First-principles data

| compound | space group | theory | interband ε2 (0.5 eV) | interband ε2 (0.75 eV) | interband ε2 (1 eV) | interband ε2 (1.25 eV) | interband ε2 (1.5 eV) | interband ε2 (2 eV) |
|---|---|---|---|---|---|---|---|---|
| Ca2RhPt4Ge3 | P-4m2 | r2SCAN | 104 | 44 | 33 | 25 | 26 | 17 |